First-principles data

hydroxylated monoclinic HfO2(-111), with 2.3 terminal OH and 2.3 bridging OH per nm², F atom (bonded to Cl, and to Hf of the surface) of intact adsorbed ClF3, coverage 0.76 per nm² by r2SCAN ΔSCF on r2SCAN+rVV10 geometries (remark: not checked against measurements; partly dissociated, with a bond stretched by over 18%; at best metastable, as a reacted form is lower) -> initial-state part of the F 1s shift (relative to F bonded to Cl in gaseous ClF3, 1.71 Å from its heavy neighbour) 0.90 eV
clean TiN(100) slab, F atom (bonded to C) of intact adsorbed CF3COOH, coverage 0.86 × 10¹⁴ cm⁻² by r2SCAN ΔSCF on r2SCAN+rVV10 geometries (remark: not checked against measurements; at best metastable, as a reacted form is lower) -> initial-state term of ΔEB(F 1s) relative to F attached to C in CF₃COOH gas, after adding the work function Φ of the adsorbate-free surface -0.36 eV
ZrO₂(1̄11) (monoclinic, hydroxylated, bridging OH at 4.5 nm⁻²), F atom (bonded to Zr of the surface; F-surface Zr 2.20 Å) of reacted NF3 (split into NO (with O from the slab, with no bond to the surface) and 3 × F (on Zr)), coverage 0.75 × 10¹⁴ cm⁻² by r2SCAN ΔSCF on r2SCAN+rVV10 geometries (remark: not checked against measurements; other products may be lower) -> initial-state part of BE(F 1s) − BE(1s of N-bonded F in NF₃ gas) -3.22 eV
(0001)-oriented β-Si₃N₄ with surface concentrations of 6.0 × 10¹⁴ NH₂/cm² and 6.0 × 10¹⁴ NH/cm², F atom (in ClF, which has no bond to the surface; bonded to Cl; accepting an H bond from N) of reacted ClF3 (split into ClF2 (with no bond to the surface) and F (on N)), coverage 0.67 × 10¹⁴ cm⁻² by r2SCAN ΔSCF on r2SCAN+rVV10 geometries (remark: not checked against measurements; other products may be lower) -> initial-state part of the F 1s shift (relative to F bonded to Cl in gaseous ClF3, the mean over its unlike such atoms) -3.14 eV
clean (001)-oriented C54 TiSi₂ surface, F atom (bonded to C; F-C 1.30 Å) of intact adsorbed hexafluorobutadiene, coverage 0.64 × 10¹⁴ cm⁻² by r2SCAN ΔSCF on r2SCAN+rVV10 geometries (remark: not checked against measurements; the thin slab distorts; the surface is metastable, as it has a lower form; at best metastable, as a reacted form is lower) -> initial-state part of the F 1s shift (relative to F bonded to C in gaseous C4F6, 1.31 Å from its heavy neighbour, after adding the adsorbate-free surface's work function) 0.21 eV
hydroxylated anatase TiO2(001), with 4.7 terminal OH per nm², F atom (in F5Mo; bonded to Mo; one of 3 alike) of reacted MoF6 (split into F5MoO (with O from the slab, on Ti) and F (on Ti)), coverage 0.78 per nm² by r2SCAN ΔSCF on r2SCAN+rVV10 geometries (remark: not checked against measurements; the real surface's full reconstruction is left out; other products may be lower) -> initial-state part of BE(F 1s) − BE(1s of Mo-bonded F in MoF₆ gas) -0.48 eV
bare (0001)-oriented cobalt surface, F atom (bonded to Mo; F-Mo 1.86 Å) of intact adsorbed MoF6, coverage 1.19 × 10¹⁴ cm⁻² by r2SCAN ΔSCF on r2SCAN+rVV10 geometries (remark: not checked against measurements; at best metastable, as a reacted form is lower) -> initial-state term of ΔEB(F 1s) relative to F attached to Mo in MoF₆ gas, after adding the work function Φ of the adsorbate-free surface -1.96 eV
amorphous Al2O3 with 7.2 F per nm², F atom (bonded to Xe) of intact adsorbed XeF2, coverage 0.90 per nm² by r2SCAN ΔSCF on r2SCAN+rVV10 geometries (remark: not checked against measurements; one small patch, and a learned potential made the glass; the surface is metastable, as it has a lower form; at best metastable, as a reacted form is lower) -> initial-state part of BE(F 1s) − BE(1s of Xe-bonded F in XeF₂ gas) 2.36 eV
clean AlN(101̄0) slab, F atom (bonded to Si, and to Al of the surface; one of 2 alike) of intact adsorbed SiF4, coverage 1.08 × 10¹⁴ cm⁻² by r2SCAN ΔSCF on r2SCAN+rVV10 geometries (remark: not checked against measurements; at best metastable, as a reacted form is lower) -> initial-state part of BE(F 1s) − BE(1s of Si-bonded F in SiF₄ gas) 2.04 eV
bare MgO(100), F atom (bonded to W, and to Mg of the surface; one of 4 alike) of intact adsorbed WF6, coverage 0.71 per nm² by r2SCAN ΔSCF on r2SCAN+rVV10 geometries (remark: not checked against measurements; a bond of the surface opens) -> initial-state part of BE(F 1s) − BE(1s of W-bonded F in WF₆ gas) -1.83 eV
clean Ge(100)-p(2×2) with buckled dimers, F atom (in F2N; bonded to N; one of 2 alike) of reacted NF3 (split into F2N (on Ge) and F (on Ge)), coverage 0.78 × 10¹⁴ cm⁻² by r2SCAN ΔSCF on r2SCAN+rVV10 geometries (remark: not checked against measurements; other products may be lower) -> initial-state part of BE(F 1s) − BE(1s of N-bonded F in NF₃ gas) -1.64 eV